Calculated properties

## polar orthorhombic (Pca21) HfO2 with uncompensated vacancies on 3.12% of the O sites, (111) film at 0% biaxial strain, Hf32O62 cell
LDA results
remark: not checked against measurements
one third of the trace of the static dielectric tensor at fixed strain: 21.4
static dielectric constant normal to the film at fixed strain: 21.4
one third of the trace of the optical dielectric tensor: 5.58
κ along the long axis a (static, fixed strain): 19.4
static relative permittivity εr along the b axis at constant strain: 23.7
εc at fixed strain (static, polar axis): 21.1

## perovskite CaZrO3, (001) film at -2% biaxial strain, space group P21/m, pseudocubic axes a ≤ b, single domain at 0 K and fixed strain
LDA results
remark: not checked against measurements
isotropic average of the static dielectric tensor: 34.3
static out-of-plane permittivity: 34.1
static εr (E ∥ a): 22.2
zero-frequency dielectric constant for E ∥ b: 46.6
static dielectric constant along c: 34.1

## monoclinic (P21/c) HfO2 with Y on 12.5% of the cation sites and compensating vacancies on 3.12% of the O sites, with the dopants filling adjacent cation planes in turn, normal to the polar phase's a axis, no applied stress or strain, modeled with a Hf₂₈Y₄O₆₂ cell
PBEsol results
one third of the trace of the static dielectric tensor at fixed strain: 17.7
smallest principal component of the clamped static dielectric tensor: 14.9
intermediate principal clamped static permittivity ε^S: 18.4
ε_max^S (static, largest principal value): 19.8

## silicon-doped HfO₂ in the polar Pca2_1 phase, Si on 6.25% of cation sites, (111)-oriented film at -1% biaxial strain, single Hf₃₀Si₂O₆₄ special quasirandom structure
LDA results
remark: not checked against measurements
one third of the trace of the static dielectric tensor at fixed strain: 22.2
static dielectric constant normal to the film at fixed strain: 22.3
one third of the trace of the optical dielectric tensor: 5.06
κ along the long axis a (static, fixed strain): 18.5
static relative permittivity εr along the b axis at constant strain: 24.3
εc at fixed strain (static, polar axis): 23.8

## Pca2₁ Hf₀.₅Zr₀.₅O₂ with 3.12% Sr on cation sites, compensated by vacancies on 1.56% of O sites, (111)-oriented film at +2% biaxial strain, single Zr₁₆Hf₁₅SrO₆₃ special quasirandom structure
LDA results
remark: not checked against measurements
one third of the trace of the static dielectric tensor at fixed strain: 25.4
static dielectric constant normal to the film at fixed strain: 24.6
one third of the trace of the optical dielectric tensor: 5.26
κ along the long axis a (static, fixed strain): 21.8
static relative permittivity εr along the b axis at constant strain: 27.1
εc at fixed strain (static, polar axis): 27.3

## monoclinic (P21/c) HfO2 with Y on 6.25% of the cation sites and Nb on 6.25% of the cation sites, clamped to the polar phase's (001) plane at -2% biaxial strain, in its own lowest orientation, one quasi-random Hf28Y2Nb2O64 cell
r2SCAN results
remark: not checked against measurements
one third of the trace of the static dielectric tensor at fixed strain: 17.7
strain-clamped static relative permittivity normal to the film, longest cell axis out of plane and unique twofold axis in plane: 15.1
one third of the trace of the optical dielectric tensor: 4.66
smallest principal component of the clamped static dielectric tensor: 14.6
intermediate principal clamped static permittivity ε^S: 18.9
ε_max^S (static, largest principal value): 19.6

## Ca-doped, O-deficient tetragonal Hf₀.₅Zr₀.₅O₂ (P42/nmc) with Ca on 6.25% of cation sites and compensating vacancies on 3.12% of O sites, coherent with the (111) plane of the polar phase at 0% biaxial strain, in its own most stable orientation, one SQS supercell (Hf₁₅Zr₁₅Ca₂O₆₂)
PBEsol results
remark: the same calculation in r2SCAN+rVV10 missed its lab check; the tetragonal cell is distorted, and is tetragonal only on average
one third of the trace of the static dielectric tensor at fixed strain: 37.2
zero-frequency out-of-plane permittivity, strain-clamped, with the fourfold axis roughly 55° from the film normal: 31.9
smallest principal component of the clamped static dielectric tensor: 28.4
intermediate principal clamped static permittivity ε^S: 33.1
ε_max^S (static, largest principal value): 50.2

## P21/c monoclinic ZrO₂ with 6.25% La and 3.12% Si cation-site substitution and 1.56% compensating O-site vacancies, relaxed lattice parameters and positions (zero stress), one Zr₂₉La₂SiO₆₃ SQS, no configurational averaging
r2SCAN+rVV10 results
remark: the monoclinic phase is strongly distorted
one third of the trace of the static dielectric tensor at fixed strain: 20.6
smallest principal component of the clamped static dielectric tensor: 17.4
intermediate principal clamped static permittivity ε^S: 20.7
ε_max^S (static, largest principal value): 23.5

## gadolinium- and titanium-doped Pca2_1 HfO₂ with the two dopants on 12.5% and 6.25% of the cation sites respectively and 3.12% of the O sites vacant for charge compensation, relaxed lattice parameters and positions (zero stress), one Hf₂₆Gd₄Ti₂O₆₂ SQS, no configurational averaging
r2SCAN+rVV10 results
remark: the polar phase is strongly distorted
one third of the trace of the static dielectric tensor at fixed strain: 23.2
κ along the long axis a (static, fixed strain): 20.1
static relative permittivity εr along the b axis at constant strain: 24.1
εc at fixed strain (static, polar axis): 25.3

## Y-doped m-Hf₀.₅Zr₀.₅O₂ (P21/c), 6.25 cat% Y, with 1.56% compensating O vacancies, coherent with the (001) plane of the polar phase at -3% biaxial strain, in its own most stable orientation, one SQS supercell (Hf₁₅Zr₁₅Y₂O₆₃)
r2SCAN+rVV10 results
remark: not checked against measurements
one third of the trace of the static dielectric tensor at fixed strain: 17.1
strain-clamped static relative permittivity normal to the film, longest cell axis out of plane and unique twofold axis in plane: 15.1
one third of the trace of the optical dielectric tensor: 4.69
smallest principal component of the clamped static dielectric tensor: 14.9
intermediate principal clamped static permittivity ε^S: 17.8
ε_max^S (static, largest principal value): 18.7

## perovskite SrTiO3 with 3 Ba for Sr in 4 formula units, lowest arrangement found, (001) film clamped to the lattice of SrRuO3, space group P4mm, pseudocubic axes a ≤ b, single domain at 0 K and fixed strain
PBEsol results
remark: the same calculation in r2SCAN+rVV10 missed its lab check; for one orientation of the dopants; the cell is polar, so this may be a frozen ferroelectric's response; omits the quantum motion that keeps real SrTiO3 non-polar
isotropic average of the static dielectric tensor: 177
static out-of-plane permittivity: 29.3
static εr (E ∥ a): 252
zero-frequency dielectric constant for E ∥ b: 252
static dielectric constant along c: 29.3

## TiO₂ (rutile phase, 16-f.u. supercell, 1 Ti replaced with Ge), stress-free, space group Fmmm, the ideal rutile cell's axes a ≤ b, single domain at 0 K and fixed strain
PBEsol results
remark: the same calculation in r2SCAN+rVV10 missed its lab check; a very soft mode makes the permittivity uncertain along one axis; functionals disagree over twofold along one direction; undoped rutile TiO2 comes out much too soft
isotropic average of the static dielectric tensor: 426
static εr (E ∥ a): 258
zero-frequency dielectric constant for E ∥ b: 258
static dielectric constant along c: 760

## HfO₂ in the tetragonal P42/nmc structure with Y replacing 6.25% of the cations and F replacing 3.12% of the anions, relaxed lattice parameters and positions (zero stress), one Hf₃₀Y₂O₆₂F₂ SQS, no configurational averaging
r2SCAN results
remark: the same calculation in r2SCAN+rVV10 missed its lab check; the tetragonal cell is distorted, and is tetragonal only on average; the cell is held, and may deform if free
one third of the trace of the static dielectric tensor at fixed strain: 32.9
smallest principal component of the clamped static dielectric tensor: 19.5
intermediate principal clamped static permittivity ε^S: 35.4
ε_max^S (static, largest principal value): 43.8

## rutile-phase TiO₂ containing 4 Ga and 4 Sb in place of Ti atoms per 8 formula units, lowest arrangement found, stress-free, space group P-421m, the ideal rutile cell's axes a ≤ b, single domain at 0 K and fixed strain
PBEsol results
remark: the same calculation in r2SCAN+rVV10 missed its lab check; the gap is narrow, which makes responses unsure; undoped rutile TiO2 comes out much too soft
isotropic average of the static dielectric tensor: 13.3
static εr (E ∥ a): 14.5
zero-frequency dielectric constant for E ∥ b: 14.5
static dielectric constant along c: 11.0

## Ba-doped m-Hf₀.₅Zr₀.₅O₂ (P21/c), 3.12 cat% Ba, with 1.56% compensating O vacancies, coherent with the (001) plane of the polar phase at -1% biaxial strain, in its own most stable orientation, one SQS supercell (Zr₁₆Hf₁₅BaO₆₃)
PBEsol results
remark: not checked against measurements
one third of the trace of the static dielectric tensor at fixed strain: 19.3
strain-clamped static relative permittivity normal to the film, longest cell axis out of plane and unique twofold axis in plane: 16.5
one third of the trace of the optical dielectric tensor: 5.15
smallest principal component of the clamped static dielectric tensor: 16.0
intermediate principal clamped static permittivity ε^S: 20.7
ε_max^S (static, largest principal value): 21.0

## layered Ruddlesden-Popper perovskite Sr₃Ti₂O₇, monodomain epitaxial (001) film, misfit strain 0%, I4/mmm symmetry, a ≤ b in the ideal RP setting, at 0 K and constant strain
r2SCAN+rVV10 with PBEsol's Born charges and ε∞ results
remark: this method missed its lab check
isotropic average of the static dielectric tensor: 101
static out-of-plane permittivity: 27.9
static εr (E ∥ a): 138
zero-frequency dielectric constant for E ∥ b: 138
static dielectric constant along c: 27.9

## rutile TiO₂, (111) film at +1% biaxial strain, space group C2, the ideal rutile cell's axes a ≤ b, single domain at 0 K and fixed strain
PBEsol results
remark: the same calculation in r2SCAN+rVV10 missed its lab check; undoped rutile TiO2 comes out much too soft
isotropic average of the static dielectric tensor: 410
static out-of-plane permittivity: 393
static εr (E ∥ a): 225
zero-frequency dielectric constant for E ∥ b: 225
static dielectric constant along c: 780

## lanthanum- and cerium-doped Pca2_1 ZrO₂ with the two dopants on 6.25% and 3.12% of the cation sites respectively and 1.56% of the O sites vacant for charge compensation, relaxed lattice parameters and positions (zero stress), one Zr₂₉La₂CeO₆₃ SQS, no configurational averaging
PBEsol results
one third of the trace of the static dielectric tensor at fixed strain: 28.7
κ along the long axis a (static, fixed strain): 24.1
static relative permittivity εr along the b axis at constant strain: 30.1
εc at fixed strain (static, polar axis): 31.9

## rock-salt MgO with 1 Ca for Mg in 16 formula units, stress-free, space group Im-3m, pseudocubic axes a ≤ b ≤ c, single domain at 0 K and fixed strain
PBEsol results
remark: the same calculation in r2SCAN+rVV10 missed its lab check; r2SCAN+rVV10 misses the rise in permittivity seen in real (Be,Mg)O films
isotropic average of the static dielectric tensor: 11.1
static εr (E ∥ a): 11.1
zero-frequency dielectric constant for E ∥ b: 11.1
static dielectric constant along c: 11.1

## germanium-doped Hf₀.₅Zr₀.₅O₂ in the polar Pca2_1 phase, Ge on 6.25% of cation sites, (001)-oriented film at +2% biaxial strain, single Hf₁₅Zr₁₅Ge₂O₆₄ special quasirandom structure
PBEsol results
remark: not checked against measurements
one third of the trace of the static dielectric tensor at fixed strain: 28.8
static dielectric constant normal to the film at fixed strain: 30.2
one third of the trace of the optical dielectric tensor: 5.26
κ along the long axis a (static, fixed strain): 21.6
static relative permittivity εr along the b axis at constant strain: 34.7
εc at fixed strain (static, polar axis): 30.2

## polar orthorhombic (Pca21) Hf0.5Zr0.5O2, (101) film at -3% biaxial strain, one quasi-random Hf16Zr16O64 cell
r2SCAN+rVV10 results
remark: not checked against measurements
one third of the trace of the static dielectric tensor at fixed strain: 21.7
static dielectric constant normal to the film at fixed strain: 23.5
one third of the trace of the optical dielectric tensor: 4.92
κ along the long axis a (static, fixed strain): 19.4
static relative permittivity εr along the b axis at constant strain: 21.4
εc at fixed strain (static, polar axis): 24.1

## anatase TiO2 with 1 Zn for Ti and 2 interstitial H in 8 formula units, lowest arrangement found, stress-free, space group P1, the ideal anatase cell's axes a ≤ b, single domain at 0 K and fixed strain
PBEsol results
remark: the same calculation in r2SCAN+rVV10 missed its lab check
isotropic average of the static dielectric tensor: 53.4
static εr (E ∥ a): 72.0
zero-frequency dielectric constant for E ∥ b: 64.1
static dielectric constant along c: 24.1

## polar orthorhombic (Pca21) Hf0.5Zr0.5O2 with Gd on 6.25% of the cation sites and compensating vacancies on 1.56% of the O sites, (111) film at +1% biaxial strain, one quasi-random Hf15Zr15Gd2O63 cell
PBEsol results
remark: not checked against measurements
one third of the trace of the static dielectric tensor at fixed strain: 25.8
static dielectric constant normal to the film at fixed strain: 24.8
one third of the trace of the optical dielectric tensor: 5.25
κ along the long axis a (static, fixed strain): 22.0
static relative permittivity εr along the b axis at constant strain: 27.6
εc at fixed strain (static, polar axis): 27.7

## rutile TiO₂ with 2 Ti replaced by Y and 1 oxygen vacancy in a supercell of 16 formula units, energetically most favorable arrangement found, no external stress, P1 space group, axes of the rutile parent cell with a ≤ b, single-domain fixed-cell response at 0 K
LDA results
remark: the same calculation in r2SCAN+rVV10 missed its lab check; the rutile cell is partly reconstructed; the rutile cell can't hold a distortion that may lower it; the cell is polar, so this may be a frozen ferroelectric's response; undoped rutile TiO2 comes out much too soft
isotropic average of the static dielectric tensor: 94.6
static εr (E ∥ a): 63.1
zero-frequency dielectric constant for E ∥ b: 57.6
static dielectric constant along c: 163